{"compound": "AlMe2(OiPr) adsorbed on Si(111), with one CH3 on each top Si atom", "system": "coverage 0.87 per nm², intact", "method": "r²SCAN+rVV10", "nearest nonbonded approach of adsorbate Al to surface C [Å]": 3.01}
{"compound": "free-standing ZrO₂ slab (parent phase: polar orthorhombic Pca21, orientation: (100), cation layers: 6)", "system": "polar axis c, 1×2 cell, bare, doped with 1 Ca for Zr and 1 O vacancy per 51 Å² cell, dopants in the middle layers", "method": "r²SCAN on r²SCAN+rVV10 geometries", "remark": "not checked against measurements; the doped film is only metastable; includes a rearrangement of a face", "solution energy per calcium atom from rock-salt CaO, releasing monoclinic ZrO₂ [eV per Ca]": 1.084, "unsigned change in vacuum-level step relative to the undoped film [eV]": 0.39}
{"compound": "cubic boron nitride", "system": "nearest-neighbor Hᵢ–S_N pair, charge 0, atom: B with 1 H at 1.14 Å, 3 N at 1.57 Å and 1 S at 2.00 Å, 1.1 Å from the defect", "method": "r²SCAN ΔSCF", "remark": "such values missed their lab check, which had only other elements", "B 1s core-level binding energy shift from the defect-free crystal [eV]": -1.23, "initial-state B 1s binding-energy shift with respect to the pristine crystal [eV]": -0.85, "final-state contribution to the B 1s core-level shift relative to the perfect crystal [eV]": -0.38}
{"compound": "the reaction Al(CH3)2Cl* → Al(CH3)Cl* + CH3* on Al/Ru-terminated RuAl(110)", "method": "rev-vdW-DF2", "remark": "this method missed its lab check; it probably has a faster way to split", "activation energy from the adsorbed reactant [eV]": 0.09, "transition-state level on the energy profile, with the gas-phase reactant as zero [eV]": -1.85}
{"compound": "reactant complex of the gas-phase ligand exchange Sc(MeCp)3 + Al(CH3)3 → Sc(MeCp)2(CH3) + Al(MeCp)(CH3)2", "system": "singlet", "method": "r²SCAN-D4//ωB97X-D3(BJ)", "remark": "not checked against measurements", "298 K enthalpy referenced to the isolated reactants [kJ mol⁻¹]": -63.8}
{"compound": "amorphous In-Zn oxide (In:Zn = 2:1)", "system": "O atom (bonded to 3 In; to 3 In and 1 Zn without the defect; 1.52 Å from the defect) at interstitial H (charge +1; as a hydroxyl; nearest metals In at 2.6 Å, In at 2.7 Å, In at 2.7 Å, Zn at 2.8 Å and In at 2.9 Å)", "method": "DFT-r2SCAN", "remark": "such values missed their lab check; a learned potential made the glass; includes a lasting rearrangement of the glass", "oxygen-17 quadrupolar coupling C_Q [MHz]": 2.90, "quadrupolar asymmetry parameter ηQ": 0.73}
{"compound": "the aqueous cleavage of the In-As bond of In(OH)2(H2O)-AsH2 (a cluster model of InAs) by HF", "system": "2 further explicit waters, etchant at 1 mol/L, a path on which the metal first binds the new group", "method": "r²SCAN-D4/SMD//B3LYP-D4", "remark": "this method missed its lab check; includes the metal's uptake of water; the metal may hold too few waters", "ΔG of the reactant complex vs. separated reactants (25 °C) [kJ mol⁻¹]": -25.6, "Gibbs free energy of the first transition state (In-F bond formation) relative to the separated reactants at 25 °C [kJ mol⁻¹]": -6.9, "ΔG(INT1) at 25 °C relative to separated reactants (scissile bond intact, incoming non-water ligand coordinated to the metal) [kJ mol⁻¹]": -41.7, "G_rel of the 2nd TS (2 H transfers, T = 25 °C, zero at isolated reactants) [kJ mol⁻¹]": 49.4, "Gibbs free energy change at 25 °C from the separated reactants to the second intermediate, with the bond intact and a new non-water ligand on the metal center [kJ mol⁻¹]": 12.3, "ΔG(separated reactants → In-As cleavage TS3) at 25 °C [kJ mol⁻¹]": 21.5}
{"compound": "unsupported (100) nanosheet comprising 8 cationic layers of t-Hf₀.₅Zr₀.₅O₂ (P42/nmc)", "system": "indexed on a 3.6 × 3.6 × 5.2 Å cell, Hf and Zr in alternate planes, with 3 × (O added as a peroxide) on each face per 37 Å² cell", "method": "r²SCAN+rVV10", "remark": "not checked against measurements; it may have no barrier to the lower form; only metastable", "mean bond length of peroxide O bound to 3 cations (at the face with the lower vacuum level) [Å]": 2.17, "mean Bader charge of peroxide O bound to 3 cations (at the face with the lower vacuum level) [e]": -0.79}
{"compound": "O vacancy near the SiO₂/strained-Si₀.₇₅Ge₀.₂₅(001) interface, strain set by Si", "system": "5.7 Å into the amorphous SiO2 from interface 1, total charge 0, reaction: Si-Si + NH3 → Si-NH2 + H-Si", "method": "RPBE + transition-state theory with a kT/h prefactor", "remark": "one path at one site in one model; an end point may not be fully relaxed; may include a change elsewhere in the stack; not checked against measurements", "base-10 logarithm of the zero-point-corrected forward rate in s⁻¹ at 125 °C": -10.2, "base-10 logarithm of the zero-point-corrected forward rate in s⁻¹ at 400 °C": -0.5, "zero-point-corrected log10 of the reverse reaction rate in s⁻¹ at 125 °C": -14.1, "zero-point-corrected log10 of the reverse reaction rate in s⁻¹ at 400 °C": -2.8}
{"compound": "α-cristobalite SiO₂(101) with a surface Cl concentration of 4.9 × 10¹⁴ atoms/cm²", "system": "etch step (*O)3SiCl + HF(g) + H2O(g) → (*O)2SiClF + *OH + H2O(g) (HF breaking the Si-O back bond, with H2O as the proton's relay), 1.63 nm² cell", "method": "r²SCAN+rVV10", "Si-F distance at the transition state (a bond that the reaction forms) [Å]": 1.59, "O-H distance at the TS (shorter of the two bonds formed) [Å]": 0.96, "O···H distance in the TS, longer of the two bonds that form [Å]": 1.00, "scissile F–H bond length in the transition structure [Å]": 2.27, "scissile O–H bond length in the transition structure [Å]": 1.67, "scissile Si–O bond length in the transition structure [Å]": 2.56}
{"compound": "zinc-blende GaAs", "space_group": "F-43m", "system": "S on As's site next to interstitial H, net spin 0 μB at charge +2 and 1 μB at charge +1, in a metastable form at charge +2", "method": "DFT-r2SCAN", "remark": "one charge is never the lowest (negative U); the pair isn't bound at some charges; this method missed its lab check", "(+2/+1) level relative to the valence band maximum [eV]": 0.27, "(+2/+1) level's depth below the conduction band minimum [eV]": 0.69}
{"compound": "amorphous In-Ga oxide (In:Ga = 3:1)", "system": "O vacancy (charge +1; the missing O was bonded to 2 In and 1 Ga; nearest metals Ga at 1.8 Å, In at 2.5 Å, In at 2.6 Å, Ga at 2.9 Å and In at 3.6 Å)", "method": "DFT-HSE06", "remark": "not checked against measurements; a learned potential made the glass; it may ionize in a larger cell", "Eq − ½(E_(q−1) + E_(q+1)) (> 0: charge state q never stable) [eV]": 0.31}